Calculated properties

compound  space group  case  theory  remark  result
amorphous oxide of Ga and Zn in the atomic ratio 5:1  -  Ga atom (bonded to 4 O; 2.92 Å from the defect) at an O vacancy holding one H (charge +1; as H on metal; the missing O was bonded to 3 Ga; nearest metals Ga at 1.7 Å, Ga at 2.3 Å, Ga at 2.5 Å, Ga at 2.9 Å and Ga at 3.3 Å)  LAK on r²SCAN geometries  such values missed their lab check; a learned potential made the glass  C_Q(⁷¹Ga) 25.6 MHz
free-standing α-Al$_2$O$_3$(10$\bar{1}$0) slab (corundum, R$\bar{3}$c) with 12 cation layers  -  indexing cell: 4.8 × 4.8 × 13.0 Å, surface substitution: 3 O by 2 N, substitutions per face: 2 per 62 Å² cell  r²SCAN+rVV10  not checked against measurements  separation of cation layers 1 and 2 (layer 1 outermost, mean of the two faces) 1.330 angstrom; separation of cation layers 2 and 3 (layer 1 outermost, mean of the two faces) 1.428 angstrom; separation of cation layers 3 and 4 (layer 1 outermost, mean of the two faces) 1.395 angstrom; separation of cation layers 4 and 5 (layer 1 outermost, mean of the two faces) 1.357 angstrom; separation of cation layers 5 and 6 (layer 1 outermost, mean of the two faces) 1.383 angstrom; separation of cation layers 6 and 7 (layer 1 outermost, mean of the two faces) 1.361 angstrom
bare NiAl(110)  -  ordered monolayer of the thiol C12H10S (R-SH → RS* + ½ H2, R = biphenyl-4-yl), 4.33 molecules per nm², 2 per cell  optB88-vdW on rev-vdW-DF2 geometries  this kind of calculation missed its lab check; such changes were mostly too negative; noisy by about 0.05 eV  WF shift vs. uncoated substrate -1.38 eV
amorphous InGaZnO$_4$ surface carrying 6.9 × 10¹⁴ OH/cm²  -  band of the rock of CH3 bonded to C (the 2nd highest in wavenumber of 3 such; 2 modes per cell) at the reacting site before the step O-H* + O-SiH2(NHtBu)* → (O)2SiH2* + tBuNH2 (earlier: SiH2(NHtBu)2 binds at O-H and loses NHtBu as tBuNH2), 1.2 nm² per periodic cell  PBEsol  such values missed their lab check in r2SCAN+rVV10; one small patch, and a learned potential made the glass  harmonic band position averaged over modes with intensities as weights 1014 cm^-1
Si  -  Bi–Au complex (Bi$_\text{Si}$–Au$_\text{Si}$), most stable configuration of each charge state  DD-r²SCAN  -  lowest eigenvalue of the elastic dipole tensor in charge state -1, with the Fermi level at the VBM (positive for lattice expansion) 6.4 eV; middle eigenvalue of the elastic dipole tensor, charge state -1, E$_F$ at the valence band maximum (positive for lattice expansion) 13.0 eV; largest principal value of the elastic dipole tensor in charge state -1 with the Fermi level at the VBM (positive for lattice expansion) 15.4 eV
GaAs(110) with one OH on each top Ga and one H on each top As  -  etch step *Ga + *OH + HCl(g) + H2O(g) → *Ga-Cl + H2O(g) + H2O(g) (HCl turning OH into H2O, with H2O as the proton's relay), 1.35 nm² slab cell  HSE06-D3(BJ)//r²SCAN+rVV10  not checked against measurements; a higher saddle may lie on the way; a lower path may exist; the saddle covers only a later part of the step; the saddle may be that of another motion; the surface is metastable, as it has a lower form  activation energy from the initial state 0.30 eV; TS energy relative to separated reactants -1.22 eV
amorphous indium gallium zinc oxide (In:Ga:Zn = 5:1:3 in atomic ratio) with interstitial hydrogen  -  sample average, E$_F$ set to the CBM, μ = ½E(H$_2$)  DD-PBE0  a learned potential made the glass; the activation energy is too high, to judge by measurements  formation plus migration energy for long-range diffusion, from the lowest-energy site, charge state +1 0.25 eV
beta-Si$_3$N$_4$  -  vacancy–C complex (V$_\text{N}$–C$_\text{N}$), 3-fold Si-coordinated N site (mean distance 1.74 Å) and 3-fold Si-coordinated N site (mean distance 1.74 Å), total magnetic moment 1 μB for q = -1 and 0 μB for q = -2, metastable configuration for q = -1  HISS  the pair isn't bound at some charges; such values missed their lab check  emission linewidth at 0 K for electron capture by the -1 charge state 0.56 eV; emission linewidth at 0 K for hole capture by the -2 charge state 0.58 eV
regular O atom (as a self-trapping site) near the interface of SiO2 on the polar faces of 4H-SiC  -  depth 1.0 Å in a-SiO$_2$ from interface 1, on Si-face 4H-SiC (0001), site with 2 Si bonds  TASK  one site in one model; shallow levels aren't counted  stable charge state q for all Fermi levels in the 4H-SiC gap 0.00 e
Mn_Al substitutional defect at the coincidence-site interface of Al$_3$Sc(111) and Ta-terminated WC-structured TaN(0001)  -  one solute per 0.87 nm² of interface, lattice-matched at 1:4 surface cells with a 0° twist, mismatch strain of -1.6% and -1.6% taken up by TaN  r2SCAN  not checked against measurements; an idealized interface, with no sites tried inside the TaN; the host has moments that may be an artifact; the conductor would break within itself first  E$_{seg}$^FS, substitutional solute from bulk Al$_3$Sc to the Al$_3$Sc fracture surface (negative = bound) 0.23 eV
amorphous In-Ga oxide (In:Ga = 3:1)  -  In atom (bonded to 6 O at 2.12 to 2.36 Å) (the lower in coupling of 2 such), defect-free, quenched sample 6  HSE06 on r²SCAN geometries  such values missed their lab check, which had only other elements; a learned potential made the glass  quadrupole coupling constant C_Q of ¹¹⁵In -160 MHz
GaAl$_3$P$_4$  P$\bar{4}$3m  Sn-on-Ga substitution (Sn$_\text{Ga}$), atomically ordered alloy  r²SCAN with HSE06 band edges  this method missed its lab check  most positive thermodynamically stable charge state 1 e; minimum stable charge q$_{min}$ 0.00 e